DFT results

Formula & Space group & Case & Method & Result \\
\hline
Fe$_5$Pd$_7$(100) surface & C2/m & 13.2 Å slab & r2SCAN meta-GGA & mean nearest-neighbour (NN) spacing 2.562 Å; extent of the slab's atomic coordinates along the surface normal 12.40 Å; minimum interatomic distance 2.485 Å \\
Mg$_2$AgGaSe$_2$S$_2$ & Fmm2 & - & DFT-LDA & median optical transition energy 5.587 eV; mixing energy relative to Mg$_2$AgGaS$_4$ and Mg$_2$AgGaSe$_4$ in the I$\bar{4}$2m structure 4.405 meV atom⁻¹ \\